Simulation summary

4H-AgI, nanosheet, N = 3 layers by HSE06+D3 -> E_vac − E_VBM 6.36 eV
(0 1 0) double perovskite Ca2CoTeO6 surface, 5.6 Å thick layer by PBEsol (remark: doubtful) -> E_vac − E_VBM 5.22 eV